DFT (r2SCAN) predicts that the (100) Cu3Au-type NbIr3 surface (terminated by half a layer of Ir, with NbIr beneath) has a tensile surface stress averaged over directions of 2.3 N/m.

r2SCAN+rVV10 with HSE06 band edges predicts that Ga vacancy in CsGaSe3 in P21/c (remark: further charges may be stable) has a transition level above valence band (+1/0) of 0.82 eV, a transition level below conduction band (+1/0) of 1.91 eV, a transition level above valence band (0/-1) of 0.85 eV and a transition level below conduction band (0/-1) of 1.88 eV.

r2SCAN with HSE06 band edges predicts that a N-on-O substitution (N_O) in TiGeO4 in Cmmm (4h site at (0.2, 0, 0.5)) has a unpaired electrons (charge +1) of 0.00, a unpaired electrons (charge 0) of 1 and a unpaired electrons (charge -1) of 0.00.

r2SCAN+rVV10 predicts that the (130) BaLaAgTe3 surface in Cmcm (Ag-terminated, with BaTe beneath) has a surface energy of 0.5 J/m².

DFT (r2SCAN) gives the (101) D8m Cr5Si3 surface (Cr-terminated, with Si beneath) a moment within spheres of topmost atoms (Cr) of 3.07 μB.

r2SCAN+rVV10 with HSE06 band edges gives a Si-on-Al substitution (Si_Al) in In2AlSb3 in I-4m2 (in the growth environment that most promotes this defect) a formation energy with Fermi level at valence band top (charge +1) of 0.42 eV, a formation energy with Fermi level at valence band top (charge 0) of 1.34 eV, a formation energy with Fermi level at valence band top (charge -1) of 2.48 eV and a formation energy with Fermi level at valence band top (charge -2) of 4.17 eV.

hybrid DFT (HSE06) predicts that diffusion of Si-site Se via Si vacancies in silicon carbide in P6_3mc (4H, charge state +1, unpaired electrons: 1) has a migration barrier (within the (0 0 1) plane) of 6.51 eV and a top of the highest hop in which the guest moves of 6.36 eV.

r2SCAN+rVV10 with HSE06 band edges predicts that a Se-on-Sb antisite (Se_Sb) in orthorhombic antimony triselenide in Pnma (Wyckoff position 4c at (0.03, 0.25, 0.17), growth conditions giving the defect its lowest formation energy) (remark: further charges may be stable) has a formation energy with Fermi level at valence band top (charge +1) of 0.34 eV, a formation energy with Fermi level at valence band top (charge 0) of 0.88 eV and a formation energy with Fermi level at valence band top (charge -1) of 1.32 eV.